4H-SiC (space group P63mc), Ru on C's site, 4H polytype, quasi-cubic (k) C site, neutral | HSE06 (remark: from a small supercell, whose images affect the defect strongly; rough, as it relaxed to another structure than r2SCAN's; that move may be an artifact of one k-point) | on-site force constant of Ru (softest direction) 23.7 eV/Å² | on-site force constant of Ru (intermediate direction) 23.7 eV/Å² | on-site force constant of Ru (stiffest direction) 31.1 eV/Å²